DFT results

According to r2SCAN meta-GGA, Tl3Nb in contact with SiO2 (remark: a learned potential made the glass) has an effective work function of 3.736 eV, a Φ_m of the separated electrode of 3.696 eV and a rigid work of separation of 0.085 J/m2.
At the r2SCAN+rVV10 level, orthorhombic AuSn4 (001) grown on rhombohedral Al4C3 (0001) shows a shortest interatomic distance across the interface of 2.47 angstrom and an interface dipole of 1.26 eV.